DFT results

[r²SCAN+U] CoCu3Cs2F12 (P1): F 2p electron count per atom (filled states) = 5.7, occupied F 2p band centre relative to the VBM = -3.30 eV
[DFT-r2SCAN] YLa3Ge2 (Immm): La 5d electron count per atom (filled states) = 2.1, band center ε_5d − EF of occupied La states = -1.52 eV, La 4f electron count per atom (filled states) = 0.1, band center ε_4f − EF of occupied La states = -1.13 eV, Y 4d electron count per atom (filled states) = 2.0, band center ε_4d − EF of occupied Y states = -1.46 eV
[DFT-r2SCAN] AgMg2Ca (P4/nmm): Ag 4d electron count per atom (filled states) = 9.9, band center ε_4d − EF of occupied Ag states = -5.30 eV
[r²SCAN+rVV10] As2Te2S (R-3m): As 4s electron count per atom (filled states) = 1.9, occupied As 4s band centre relative to the VBM = -10.40 eV, As 4p electron count per atom (filled states) = 2.9, Te 5s electron count per atom (filled states) = 1.9, occupied Te 5s band centre relative to the VBM = -11.05 eV, Te 5p electron count per atom (filled states) = 4.1
[DFT-r2SCAN] PdPt6Sn (P4/mmm): Pd 4d electron count per atom (filled states) = 9.2, band center ε_4d − EF of occupied Pd states = -2.67 eV, Pt 5d electron count per atom (filled states) = 9.0, band center ε_5d − EF of occupied Pt states = -3.31 eV, Sn 5s electron count per atom (filled states) = 1.3, band center ε_5s − EF of occupied Sn states = -8.90 eV
[DFT-r2SCAN] Sn2Ga4In3 (P-1): In 5s electron count per atom (filled states) = 1.3, band center ε_5s − EF of occupied In states = -4.66 eV, In 5p electron count per atom (filled states) = 1.7, band center ε_5p − EF of occupied In states = -3.59 eV, Ga 4s electron count per atom (filled states) = 1.2, band center ε_4s − EF of occupied Ga states = -5.93 eV
[DFT-r2SCAN] thallium metaborate (P4_1): Tl 6s electron count per atom (filled states) = 1.8, occupied Tl 6s band centre relative to the VBM = -3.04 eV, Tl 6p electron count per atom (filled states) = 0.6, occupied Tl 6p band centre relative to the VBM = -2.46 eV, B 2p electron count per atom (filled states) = 1.1, occupied B 2p band centre relative to the VBM = -5.55 eV
[r²SCAN+rVV10] La2Co (C2/m): La 5d electron count per atom (filled states) = 2.3, band center ε_5d − EF of occupied La states = -1.63 eV, La 4f electron count per atom (filled states) = 0.2, band center ε_4f − EF of occupied La states = -1.43 eV, Co 3d electron count per atom (filled states) = 7.9, band center ε_3d − EF of occupied Co states = -1.77 eV
[r²SCAN+rVV10] C8H16Au2N8Ni (C2/m): Ni 3d electron count per atom (filled states) = 8.3, occupied Ni 3d band centre relative to the VBM = -1.82 eV, Au 5d electron count per atom (filled states) = 9.5, occupied Au 5d band centre relative to the VBM = -3.99 eV, C 2p electron count per atom (filled states) = 2.7, occupied C 2p band centre relative to the VBM = -5.48 eV
[DFT-r2SCAN] CaPtZn2 (Pnma): Pt 5d electron count per atom (filled states) = 9.4, band center ε_5d − EF of occupied Pt states = -3.47 eV, Zn 3d electron count per atom (filled states) = 10, band center ε_3d − EF of occupied Zn states = -7.38 eV
[DFT-r2SCAN] NH4ZrSnF7 (Pmna): N 2p electron count per atom (filled states) = 4.2, occupied N 2p band centre relative to the VBM = -7.73 eV, H 1s electron count per atom (filled states) = 0.4, occupied H 1s band centre relative to the VBM = -7.81 eV, Zr 4d electron count per atom (filled states) = 1.5, occupied Zr 4d band centre relative to the VBM = -5.26 eV
[DFT-r2SCAN] Zn5Ca2Si (Cmcm): Zn 3d electron count per atom (filled states) = 10, band center ε_3d − EF of occupied Zn states = -7.40 eV, Si 3p electron count per atom (filled states) = 4.1, band center ε_3p − EF of occupied Si states = -2.13 eV